Computed values

- 4H-carborundum in P63mc, complex of B substituting for C and a Si vacancy defect, Si on h and C on k, m = 1 μB at charge 0, m = 2 μB at charge -1, q = 0 in a metastable configuration: r²SCAN (remark: the same atoms are lower as another defect; may be a broken-symmetry spin state; this method missed its lab check) transition level above valence band (0/-1) 0.70 eV, transition level below conduction band (0/-1) 1.90 eV
- a single Ni adatom at an A step (with a square microfacet) of Hf(0001): transition-state theory on PBEsol (remark: the same calculation in r2SCAN+rVV10 missed its lab check on barriers) rate per path of hopping along the step's foot (25 °C) 44 s⁻¹, rate per path of hopping along the step's foot (100 °C) 6900 s⁻¹, rate per path of hopping along the step's foot (250 °C) 2.2e+06 s⁻¹, rate per path of hopping along the step's foot (400 °C) 5.5e+07 s⁻¹
- gaseous InH3(SMe2), name: (dimethyl sulfide)trihydridoindium: G0W0@ωB97X-D3(BJ)//ωB97X-D3(BJ) (remark: not checked against measurements) binding energy of occupied level 2 (counted from the highest, with levels of like energy grouped) 10.0 eV, binding energy of occupied level 3 (counted from the highest, with levels of like energy grouped) 12.2 eV, binding energy of occupied level 4 (counted from the highest, with levels of like energy grouped) 13.8 eV, binding energy of occupied level 5 (counted from the highest, with levels of like energy grouped) 13.9 eV, binding energy of occupied level 6 (counted from the highest, with levels of like energy grouped) 15.2 eV, binding energy of occupied level 7 (counted from the highest, with levels of like energy grouped) 15.6 eV
- hafnon (hafnium(IV) silicate), Ni substituting for Hf: r2SCAN with HSE06 band edges (remark: a further charge may be stable; this method missed its lab check) highest stable charge 2 e, lowest stable charge -3 e
- wurtzite ZnO in P63mc, Re on Zn's site, charge +3, spin 1, about C3v symmetry, nucleus: Zn with 4 O at 1.90 to 2.23 Å, 3.11 Å from the atom with the most spin, mean of 3 alike: HSE06 quadrupole coupling eQVzz/h of ⁶⁷Zn 44.3 MHz, field-gradient asymmetry η 0.32, net spin on the atom (in its Voronoi cell) 0.010 electrons, net s spin on the atom (in its PAW sphere) 0.005 electrons, net p spin on the atom (in its PAW sphere) 0.003 electrons, net d spin on the atom (in its PAW sphere) 0.002 electrons
- ordered Mg0.5Zn0.5Se in P-4m2, interstitial Fe, ordered alloy: HSE06 (remark: a lower state may be missing; a further charge may be stable; this method missed its lab check) highest stable charge 2 e, lowest stable charge 0.00 e
- amorphous gallium zinc oxide with an atomic Ga:Zn ratio of 1:2, O atom (neighbours Ga at 1.83 Å (which has 4 O), Zn at 1.92 Å (3 O), Zn at 2.03 Å (4 O); 2.67 Å from the defect) at an O vacancy holding one H (charge -1; as H on metal; the missing O was bonded to 1 Ga and 3 Zn; nearest metals Zn at 1.3 Å, Ga at 1.7 Å, Zn at 2.0 Å, Zn at 2.1 Å and Zn at 3.2 Å): r2SCAN ΔSCF (remark: not checked against measurements; a learned potential made the glass; it may ionize in a larger cell; metals trap two of the electrons, and in HSE06 such forms are almost never as stable as charge +1; without the cell's charged background, about 0.2 eV higher per unit of positive charge) core-level O 1s binding-energy shift (relative to its element's mean in the defect-free film) -0.90 eV
- the fifth intermediate in the aqueous cleavage of the Si-O bond of SiF3-OAl(OH)3⁻ (a cluster model of a silicate of Al) by OH⁻, 3 further explicit waters, etchant at 1 mol/L, associative path; at this point: adduct: B3LYP-D4/C-PCM (remark: continuum solvation is poor at so high a charge) Si-O distance (bond to the leaving group) 1.907 Å
- second transition state in the aqueous cleavage of the Ge-Ge bond of GeH-Ge at a corner of a ten-atom cage cut from germanium and capped with H, as on a (111) face (a cluster model of germanium) by HF, 3 further explicit waters, etchant at 1 mol/L, dissociative path; at this point: Ge-F forms: ωB97M-V/SMD//B3LYP-D4 Ge-Ge Wiberg bond order (bond to the leaving group) 0.14, intrinsic atomic orbital charge on the central Ge 0.49 e, intrinsic atomic orbital charge on the leaving Ge 0.46 e, Ge-F Wiberg bond order (forming bond) 0.18
- the reaction Ru(C2H5)F4* + H* → RuF4* + C2H6* on Al/Ru-terminated RuAl(110): RPBE//rev-vdW-DF2 (remark: this method puts whole depositions too far uphill) reaction energy (each species adsorbed separately) -0.26 eV
- C interstitial near the amorphous Al2O3/amorphous InGaZn4O7 interface, 1.3 Å into the amorphous Al2O3 from interface 2, bonded to 2 O + 1 Zn at charge +2, bonded to 1 Al + 1 In + 2 O at charge 0: TASK (remark: one site in one model; one charge is only metastable; includes a wider rearrangement of the stack; not converged with the cell's size; its depth differs with its charge; the same calculation in HSE06 missed its lab check) transition level above valence band of amorphous InGaZn4O7 (+2/+1) 2.54 eV
- the reaction Si2H6* → SiH3SiH2* + H* on Ni/Si-terminated NiSi(111) precovered with 1.9 Me-amd per nm², 1.54 nm² cell, Me-amd: N,N'-dimethylacetamidinate: rev-vdW-DF2 (remark: the layer rearranges into a higher form than its reference, and a lower one may exist; the search may have missed a lower arrangement of the layer; getting through the layer probably has a higher barrier) Si-H distance in the transition state (breaking bond) 1.94 Å, magnitude of the transition state's imaginary frequency (rigid slab) 411 cm-1, net Bader charge on the adsorbate in the transition state -0.14 e, zero-point correction to the forward barrier -0.07 eV
- fluorinated bixbyite Y2O3(111), with 3.1 bridging F per nm², C atom (in C5HF6O2; bonded to 3 F and C; C-F 1.33 to 1.38 Å, C-C 1.53 Å) of reacted hexafluoroacetylacetone (enol) (split into C5HF6O2 (on Y) and H (on O)), coverage 0.52 per nm²: r2SCAN ΔSCF on r2SCAN+rVV10 geometries (remark: not checked against measurements; other products may be lower; less sure, as electrons probably drifted into a level that the hole pulls down) core-level C 1s binding-energy shift (relative to C bonded to 3 F and C in gaseous Hhfac, 1.32, 1.34, 1.35 and 1.54 Å from its heavy neighbours) -1.04 eV, final-state (screening) part of the C 1s shift (relative to C bonded to 3 F and C in gaseous Hhfac, 1.32, 1.34, 1.35 and 1.54 Å from its heavy neighbours) -1.13 eV
- ScAl in Pm-3m, Re on Al's site: r²SCAN (remark: not checked against measurements) solution energy (against bulk Re and bulk Al) -0.25 eV
- Janus monolayer of SnS-type SiGeTe2 with the SiTe half above and the GeTe half below, zigzag polar variant, lattice held at that of the polar form: r2SCAN+rVV10 (remark: not checked against measurements; the gap closes away from the polar form, so it's sensitive to the k-mesh; the gap closes, so it's sensitive to the k-mesh) energy relative to the polar form 105.03 meV per 4-atom cell
- Mo((CH3)3CN)2(N(CH3)2)2 adsorbed on Mo(321) precovered with 9.0 NH per nm², 1.67 nm² surface supercell: rev-vdW-DF2 (remark: the layer rearranges into a higher form than its reference, and a lower one may exist; it may split as it lands; the search may have missed a lower arrangement of the layer) shortest bond from adsorbate Mo to surface Mo 3.08 Å, shortest bond from adsorbate N to surface Mo 2.20 Å, longest C-C bond length within the adsorbate 1.54 Å, longest Mo-N bond length within the adsorbate 2.13 Å, longest C-N bond length within the adsorbate 1.48 Å
- GaAl3P4 in P-43m, interstitial Ag, an ordered alloy, in the growth that favours it most, with chemical potentials relative to the elements of 0 eV for Ag: r2SCAN with HSE06 band edges (remark: a lower state may be missing; the defect may not keep this charge in a larger cell; not checked against measurements) formation energy with Fermi level at valence band top (charge +2) 1.88 eV
- θ-aluminum(III) oxide, Si substituting for Al, Al sublattice position coordinated by 4 O atoms, mean separation 1.77 Å, total spin magnetization 1 μB (charge state 0), 0 μB (charge state -1): DD-r2SCAN + one-dimensional multiphonon theory with HSE06 coupling (remark: one charge is never the lowest (negative U); a lower electronic state was found; such values missed their lab check badly, and real capture can be far faster) direct multiphonon capture cross-section at 300 K (electron capture at charge 0) 2.2e-14 cm²
- sinoite (disilicon dinitride oxide), Bi substituting for Si, charge -2, spin 1/2, about C1 symmetry, nucleus: N with 3 Si at 1.72 to 1.74 Å, 3.18 Å from the atom with the most spin: DD-PBE0 on HSE06 geometries (remark: this charge is never the stable one) isotropic ¹⁴N hyperfine coupling a 14.2 MHz, axial ¹⁴N hyperfine coupling b (A∥ = a + 2b) 2.10 MHz, quadrupole coupling eQVzz/h of ¹⁴N -2.35 MHz, net spin on the atom (in its Voronoi cell) 0.068 electrons
- gaseous CoCp(PMe3)⁻, doublet, anion of: (cyclopentadienyl)(trimethylphosphine)cobalt: ωB97X-D3(BJ) (remark: more diffuse functions might bind the anion more; the ion is at best metastable) Hirshfeld charge on the Co atom -0.20 e, Hirshfeld charge on the cyclopentadienyl ligand -0.56 e, Hirshfeld charge on the trimethylphosphine ligand -0.25 e, Hirshfeld spin population on the Co atom 1.15, Hirshfeld spin population on the cyclopentadienyl ligand 0.01, Hirshfeld spin population on the trimethylphosphine ligand -0.15
- second transition state of In-As bond breaking during aqueous etching of InAs with HF (modeled by the In(OH)2(H2O)-AsH2 cluster), 2 further explicit waters, etchant at 1 mol/L, a path on which the metal first binds the new group; at this point: 2 H transfers: B3LYP-D4/C-PCM In-As distance (bond to the leaving group) 2.587 Å, magnitude of the imaginary frequency 1009 cm-1
- amorphous-phase InGaZnO4, O atom (neighbours Zn at 1.94 Å (which has 3 O), Ga at 1.97 Å (5 O), Zn at 2.10 Å (5 O), In at 2.20 Å (6 O); 3.04 Å from the defect) at an O vacancy with one H 3.5 Å away (charge 0; as H on metal; the missing O was bonded to 1 In, 1 Ga and 2 Zn; the metals nearest to the vacant site are Zn at 1.6 Å, Ga at 2.1 Å, Zn at 2.2 Å, Zn at 2.2 Å and Zn at 3.6 Å): LAK on r2SCAN geometries (remark: a learned potential made the glass; this form is never the stable one in HSE06) net s spin on the atom (in its PAW sphere) 0.002 electrons, net p spin on the atom (in its PAW sphere) 0.036 electrons
- amorphous Si:H at 10 at.% H concentration (cell composition H12Si108), reaction Si-Si + HBr → Si-Br + H-Si of one molecule with one Si-Si bond, attack on Si with 4 Si neighbours at one 2.33 Å bond chosen for a low-lying transition state, the departing Si having 4 Si neighbours at 89°, 111° and 134° to the bond: r2SCAN+rVV10 (remark: barely checked against measurements; a learned potential made the glass; other bonds change too; probably about 0.2 eV too low, to judge by coupled cluster on molecules; the attacked bond doesn't fully break) activation barrier (from the molecule's lowest state beside the bond) 0.30 eV
- cluster of 2 Bi atoms on the clean β-Si3N4(0001) surface, lowest-energy structure found, unreacted with the surface: HSE06+D3(BJ)//r2SCAN+rVV10 (remark: the same calculation in r2SCAN+rVV10 missed its lab check; the surface is metastable, as it has a lower form) binding energy per atom against isolated adatoms (positive if bound) 0.67 eV, energy to detach one atom as an isolated adatom 1.34 eV, binding energy per atom against free atoms (positive if bound) 3.71 eV